Calculated properties

[r2SCAN-D4//ωB97X-D3(BJ)] bimolecular gas-phase exchange TaHBr4 + SiH4 → TaH2Br3 + SiH3Br (remark: not checked against measurements): H(products) − H(reactants) at 298 K = 63.1 kJ/mol
[r2SCAN+rVV10] a parallel bilayer of GaSe sliding from AbbA BccB to AbbA CaaC stacking, under a vertical pressure of 8 GPa, sites lettered from the bottom, anions in capitals (remark: not checked against measurements): lattice parameter fixed to that of the isolated monolayer = 3.751 angstrom, change in electrostatic potential difference across the slab (vacuum above minus vacuum below) = 116.8 mV, half the magnitude of the change in 2D out-of-plane polarization on switching = 0.517 pC/m, energy barrier to lateral sliding of the layers = 79.51 meV per unit cell, area-normalized sliding barrier = 6.525 meV/Å², 2D elastic stiffness constant C11 of the monolayer = 84.3 N/m
[PBEsol] yttrium-doped Hf0.5Zr0.5O2, monoclinic P21/c polymorph, 12.5% cation-site substitution, 3.12% of O sites vacant as compensation, epitaxially strained to the (001) plane of the polar phase at 0% biaxial strain, in its own lowest-energy orientation, single Hf14Zr14Y4O62 SQS (remark: not checked against measurements): energy above the polar Pca2_1 film = -22.0 meV per formula unit
[r2SCAN] α-quartz SiO2 (P3221), S_O-H_i pair, spin state with total moment 1 μB for defect charge 0 and 0 μB for defect charge -1, metastable form of the defect at charge -1 (remark: one charge is never the lowest (negative U)): generalized coordinate change ΔQ, charge states 0/-1 = 4.12 amu^½ Å, largest shift in atomic position between the relaxed 0 and -1 charge states = 0.69 angstrom
[HSE06] O vacancy near the o-HfO2(100)/a-SiO2 interface, 5.7 Å into the orthorhombic HfO2 from interface 2, at a site bonded to 3 Hf, Fermi level at the VBM of orthorhombic HfO2, against O2 molecules (remark: one site in one model; a nearby site is lower; a lower state of another sort isn't counted; not checked against measurements): ΔHf (q = +2) = -1.14 eV
[ωB97M-V//ωB97X-D3(BJ)] gas-phase conversion of SiH2I2 to SiHI2OCH(CH3)2 via protonolysis by CH3CH(CH3)OH with release of H2: H(products) − H(reactants) at 298 K = -105.4 kJ/mol, ΔGr at 1 bar and 100 °C = -81.0 kJ/mol, ΔGr at 1 bar and 200 °C = -73.9 kJ/mol, ΔGr at 1 bar and 300 °C = -66.9 kJ/mol, ΔGr at 1 bar and 400 °C = -60.1 kJ/mol
[r2SCAN ΔSCF on r2SCAN+rVV10 geometries] bare Ge(100), with buckled dimers (p(2×2)), C atom (bonded to 3 H and Al; one of 2 alike) of intact adsorbed AlMe2(OiPr), coverage 0.78 per nm² (remark: its lab check passed, but had no case like this): EB(C 1s) (adsorbate-free surface E_vac = 0, calibrated to one experimental line) = 287.98 eV
[r2SCAN] a-In–Ga–Zn–O with cation ratio In:Ga:Zn = 3:2:1, Ga atom (bonded to 4 O; 3.45 Å from the defect) at an O vacancy holding one H (charge -1; as H on metal; the missing O was bonded to 1 In and 2 Ga; nearest metals Ga at 1.8 Å, In at 2.4 Å, Ga at 2.8 Å, In at 3.4 Å and Ga at 3.5 Å) (remark: not checked against measurements; a learned potential made the glass; it may ionize in a larger cell; metals trap two of the electrons, and in HSE06 such forms are almost never as stable as charge +1; without the cell's charged background, about 0.2 eV higher per unit of positive charge; with the core hole its sign may differ): initial-state Ga 1s core-level binding energy shift relative to the Ga average in the defect-free film = 0.00 eV, Ga 1s BE shift (initial state only, same atom, defective minus pristine) = 0.04 eV
[LC-ωPBE-D3(BJ)/SMD//B3LYP-D4 with no outer waters and a literature proton hydration energy] protolytic equilibrium [Ge(C2O4)2(H2O)2] ⇌ [Ge(C2O4)2(OH)(H2O)]⁻ + H⁺ in aqueous medium, ligand, in any protonation state: oxalate (remark: the same calculation in ωB97M-V/SMD missed its lab check; the method's mean absolute error on like measurements is 4.1 log units): acid dissociation exponent at 25 °C = -7.6
[r2SCAN] As1 Nb1 (I41md), suspended (001)-oriented film, 2.95 nm in thickness,, non-symmetric slab, 20 layers of atoms, niobium-terminated upper face decorated with ordered fluorine adatoms (8.3 nm⁻²), at 300 K, current parallel to the less resistive <100> axis in the film plane (remark: not checked against measurements; for the clean film: magnetic here, unlike the bulk, perhaps spuriously): ballistic conductance relative to the clean film along the same crystal direction = 1.38
[HSE06 ΔSCF on r2SCAN+rVV10 geometries] hydroxylated hexagonal La2O3(0001) (10.0 OH/nm²), surface O atom (bonded to 2 La, and to Hf of the adsorbate; 0.2 Å below the adsorbate-free surface's top heavy atom) beside the adsorbed product of the step O-Hf(NMe2)3* + H2O → O-Hf(NMe2)2(OH)* + HNMe2 (earlier: Hf(NMe2)4 binds at O-H and loses NMe2 as HNMe2), areal coverage of 0.83 per square nanometer (remark: its lab check passed, but had no case like this; one of several forms of this termination; the surface is metastable, as it has a lower form; the substrate's O line converged slowly; the product may have lower forms; a little less sure, as it converged slowly): XPS chemical shift of O 1s from the substrate component = 0.34 eV
[ωB97X-D3(BJ)] MoOCl4 + HBr → MoOBrCl3 + HCl protolysis transition state in the gas phase, singlet reaction channel: length of the developing hydrogen–chlorine bond = 1.48 angstrom, forming-bond H-Cl Mayer BO = 0.54
[rev-vdW-DF2] rutile TiO2, clean (110) surface, ordered monolayer of the phosphonic acid C12H24F3O3P (R-PO(OH)2 → RPO3H* + H*, R = 12,12,12-trifluorododecyl, H* on a surface anion), coverage 3.49 molecules nm⁻², 2 per surface cell (remark: sensitive to the slab's thickness; protons moved, so the layer isn't quite the equation's product): total number of gauche linkages in the tails = 0 per cell, number of adsorbate–surface bonds averaged over the molecules = 1.5 per molecule, avg. bond length, adsorbate O to substrate Ti = 2.09 angstrom
[RPBE on rescaled r2SCAN geometries] NiSi (Pnma), As-C pair (As on Si's site and C off-centre on a vacant Ni site), MnP type structure, 96-site supercell, 1.97 Å apart, on lattice sites 2.26 Å apart, sharing no host neighbours, C beside 3 Si and 1 Ni (remark: not checked against measurements; may include binding to the vacancy beside C; the interaction reaches far, so further shells and periodic images may matter): binding energy (positive for attraction) = -0.036 eV
[HSE06] interstitial H near the interfaces of the Hf0.5Zr0.5O2/SiO2 stack on Si(001), 0.7 Å into the amorphous SiO2 from interface 2, the first interface of SiO2 with Hf0.5Zr0.5O2, bonded to 1 O at charge +1, bonded to 1 Hf + 1 Zr at charge -1 (remark: one site in one model; one charge is only metastable; the H stays a proton, with its electrons on the stack's own atoms; this method missed its lab check; includes rebonding): offset ΔQ of the potential energy minima in the configuration coordinate diagram, +1/0 = 13.5 amu^½ Å
[r2SCAN molecular dynamics] non-crystalline Al2O3 with F, in reconstructed form, recoil ejection of F from the surface, outermost F atom with 1 F-Al bond to the surface, 8.471 eV recoil along the outward surface normal, 1.11 nm² cell, 0 K, single trajectory (remark: a learned potential made the glass): magnetisation integrated within the F's atomic spheres at t = 6 fs = 0.00 μ_B, magnetisation integrated within the F's atomic spheres at t = 12.91 fs = 0.00 μ_B, magnetisation integrated within the F's atomic spheres at t = 19.71 fs = 0.00 μ_B, magnetisation integrated within the F's atomic spheres at t = 29.48 fs = 0.34 μ_B, magnetisation integrated within the F's atomic spheres at t = 41.2 fs = 0.47 μ_B, magnetisation integrated within the F's atomic spheres at t = 54.76 fs = 0.53 μ_B
[HSE06] Mg1 O1, B_Mg-Sc_Mg pair, charge +1, spin 1/2, about Cs symmetry, nucleus: O with 5 Mg at 1.97 to 2.05 Å, 2.77 Å from the atom with the most spin: Np↑ − Np↓ in the atom's PAW sphere = 0.020 electrons
[r2SCAN with half a core hole] a-In–Ga–Zn–O with cation ratio In:Ga:Zn = 5:1:6, O atom (neighbours Zn at 2.00 Å (which has 4 O), Zn at 2.02 Å (4 O), In at 2.20 Å (6 O), In at 2.50 Å (5 O)), quenched sample no. 6, free of defects, convolved with a 1 eV broadening function, energies calibrated on the observed peak of ZnO (remark: such values missed their lab check; a learned potential made the glass): O K-edge absorption onset at a cross section of 0.25 Mb = 531.31 eV, O K-edge XAS centroid (528–548 eV) = 538.02 eV, location of the 1st of 3 maxima in the O K-edge absorption cross-section = 534.5 eV, E_peak (O K-edge XAS, 2nd of 3 peaks) = 536.9 eV, E_peak (O K-edge absorption, peak 3 of 3) = 545.1 eV
[r2SCAN] antipolar orthorhombic (Pbca) HfO2 with Lu on 6.25% of the cation sites and compensating vacancies on 1.56% of the O sites, clamped to the polar phase's (001) plane at -2% biaxial strain, in its own lowest orientation, one quasi-random Hf30Lu2O63 cell (remark: not checked against measurements): energy above the polar Pca2_1 film = -42.3 meV per formula unit
[r2SCAN with semicore states] a-In–Ga–Zn–O with cation ratio In:Ga:Zn = 1:1:2, Ga atom (bonded to 4 O at 1.79 to 2.00 Å), quenched, defect-free, sample ID 7 (remark: such values missed their lab check; a learned potential made the glass): ⁷¹Ga C_Q = 29.6 MHz
[HISS] V_O in a-In-W-O (In:W = 14:1) (remark: a learned potential made the glass; not checked against measurements): std. dev. over sites of the lowest single-hop barrier for the vacancy to move, charge +2 = 0.35 eV
[transition-state theory on PBEsol] single adatom of W on Al(111) with one quarter of its top-layer sites taken by Ag (remark: not checked against measurements; the adatom is metastable, as it's lower once it enters or rearranges the surface; functionals disagree on its spin; the added element's arrangement is assumed; the prefactor is assumed, and may be tenfold off): hopping rate per path in the easiest direction at 25 °C = 2.2e+09 s⁻¹, hopping rate per path in the easiest direction at 100 °C = 1.4e+10 s⁻¹, hopping rate per path in the easiest direction at 250 °C = 1.2e+11 s⁻¹, hopping rate per path in the easiest direction at 400 °C = 4.2e+11 s⁻¹
[r2SCAN] 4H-SiC, B_C-Si_C pair, 4H host, defect of charge +1 at the C site having 4 Si atoms 1.89 Å away (remark: such values missed their lab check; the frozen core may make Si's shifts 10 to 20% too large): initial-state Si 2p core-level binding energy shift relative to the pristine crystal for an atom 3.3 Å from the defect center = 0.69 eV, initial-state Si 2p core-level binding energy shift relative to the pristine crystal for an atom 3.4 Å from the defect center = 0.39 eV, initial-state Si 2p core-level binding energy shift relative to the pristine crystal for an atom 3.6 Å from the defect center = 0.58 eV
[HISS] zinc-blende GaAs, Tc on Ga's site, net spin 1 μB at charge +1 and 0 μB at charge 0 (remark: this method missed its lab check): donor level (+/0) above Ev = 0.21 eV, donor ionization energy (+/0) = 1.51 eV
[r2SCAN] amorphous gallium-zinc oxide (2:1 Ga:Zn), O atom (bonded to 3 Ga; 3.19 Å from the defect) at an O vacancy holding one H (charge -1; as H on metal; the missing O was bonded to 3 Ga; nearest metals Ga at 1.6 Å, Ga at 1.7 Å, Ga at 2.2 Å, Zn at 3.3 Å and Ga at 3.5 Å) (remark: such values missed their lab check; a learned potential made the glass; metals trap two of the electrons): C_Q(¹⁷O) = 5.51 MHz, η (EFG) = 0.42
[ωB97M(2) with measured sublimation enthalpies] reaction Rh(EtCp)(chd)(g) + 2 chd(g) → Rh(s) + 3 C6H6(g) + 7/2 C2H2(g) + 4 H2(g), chd: 1,3-cyclohexadiene (remark: the same calculation in ωB97M-V missed its lab check): ΔHr at 298 K = 7.32 eV
[HSE06] ordered Ga0.25Al0.75P (P-43m), As_Ga defect, alloy with ordered site occupancies: highest stable defect charge state = 2 e, lowest charge state that is stable = 0.00 e
[optB88-vdW//rev-vdW-DF2] the reaction H2* + Cl* → HCl* + H* on Si-terminated Mo3Si(110) precovered with 8.9 Cl per nm², 1.35 nm² cell (remark: not checked against measurements; the layer rearranges into a higher form than its reference, and a lower one may exist): surface reaction energy ΔE, each adsorbate in its own cell = -0.46 eV
[r2SCAN+rVV10] (OH + H)/Si(100)-(2×1) (one pair per dimer, all OH on one side of the row), C atom (in a molecule with no bond to the surface; bonded to 2 H, N and C) of intact adsorbed BuNH2, areal coverage of 0.85 per square nanometer (remark: the surface is metastable, as it has a lower form): carbon–hydrogen bond length = 1.09 angstrom, carbon–nitrogen bond length = 1.47 angstrom, C-C bond distance = 1.52 angstrom, height relative to the topmost heavy atom of the surface before adsorption = 2.1 angstrom
[r2SCAN+rVV10 on rescaled rev-vdW-DF2 geometries] P in place of one Si atom in the top plane of the Si/Ti-terminated TiSi(210) surface, axes b < c < a (remark: the same calculation in rev-vdW-DF2 missed its lab check on pure metals): substitutional impurity formation energy (μ_P set by gaseous PH3 minus 3/2 H2, μ_Si by bulk solid Si) = -1.46 eV, E_segr from a like site at 5.0 Å depth to this site (negative if exothermic) = -0.76 eV
[HSE06 ΔSCF on r2SCAN+rVV10 geometries] hydroxylated (0001) surface of wurtzite ZnO with 5.6 bridging OH groups per nm², surface O atom (bonded to Zn, and to Sn of the adsorbate; 0.7 Å above the adsorbate-free surface's top heavy atom) beside the adsorbed product of the step O-H* + Sn(tBu)(NMe2)3 → O-Sn(tBu)(NMe2)2* + HNMe2, areal coverage of 0.92 per square nanometer (remark: its lab check passed, but had no case like this; the slab has an unscreened polarization field; the slab's own field lowers the top's lines by roughly 0.2 eV against the substrate's; the product may have lower forms): EB(O 1s) (adsorbate-free surface E_vac = 0, calibrated to one experimental line) = 531.91 eV, XPS chemical shift of O 1s from the substrate component = -1.21 eV
[r2SCAN with a full core hole] a-In–Ga–Zn–O with cation ratio In:Ga:Zn = 4:1:1, O atom (of a hydroxyl; neighbours Zn at 2.12 Å (which has 5 O), In at 2.18 Å (5 O), In at 2.34 Å (6 O); H at 0.987 Å; 0.99 Å from the defect) at interstitial H (charge +1; as a hydroxyl; nearest metals In at 2.5 Å, Zn at 2.5 Å, In at 2.6 Å, In at 2.8 Å and In at 3.0 Å), 1 eV smearing, energy calibration from the experimental ZnO peak position (remark: such values missed their lab check; a learned potential made the glass): O K-edge absorption onset at a cross section of 0.25 Mb = 533.26 eV, O K-edge XAS centroid (528–548 eV) = 539.01 eV, E_peak of the O K-edge absorption (single peak) = 537.8 eV